formula & functional & r(Ta···C) of the scissile bond in the transition structure [Å] & carbon-hydrogen distance in the activated complex (bond being formed) [Å] & magnitude of the imaginary vibrational wavenumber at the saddle point, slab kept rigid [cm⁻¹] & q_Bader(ads) at the TS [e] & zero-point energy correction to the forward activation energy [eV] \\
\hline
Ta(CH3)NCl2* + H* → TaNCl2* + CH4* on the N-terminated ε-TaN(10-11) surface & rev-vdW-DF2 & 3.50 & 1.49 & 1046 & -0.91 & 0.00 \\